DFT results

Within TASK, H_i near the a-HfO2/a-In3GaZn2O8 interface (3.0 Å into the amorphous In3GaZn2O8 from interface 1, bonded to 1 O at charge +1, bonded to 1 Hf + 1 Zn at charge -1) (remark: one site in one model; one charge is only metastable; the same calculation in HSE06 missed its lab check) is found to have a transition level above valence band of amorphous In3GaZn2O8 (+1/0) of 4.46 eV.

missing O atom near the interface of amorphous Al2O3 with amorphous In3GaZn2O8 (1.2 Å into the amorphous Al2O3 from interface 1, at a site bonded to 3 Al) was studied in HSE06 (remark: one site in one model; one charge is only metastable; this method missed its lab check), where its transition level above valence band of amorphous In3GaZn2O8 (+1/0) equals 2.87 eV, its transition level below conduction band of amorphous In3GaZn2O8 (+1/0) equals -0.61 eV, its transition level above valence band of amorphous Al2O3 (+1/0) equals 2.76 eV and its transition level below conduction band of amorphous Al2O3 (+1/0) equals 2.68 eV.